DFT results

| Compound | Symmetry | Case | Method | Remark | Result |
|---|---|---|---|---|---|
| InNZn | P4/nmm, No. 129 | - | GAM | - | volume 16 Å³ per atom |
| Ba2MnO4 | I4/mmm | Cs substituting for Ba, 1 in 10 | PBEsol+DMFT | not the ground state | largest lasting moment of a d shell in the paramagnet 2.882 μB; largest instantaneous moment of a d shell 3.117 μB |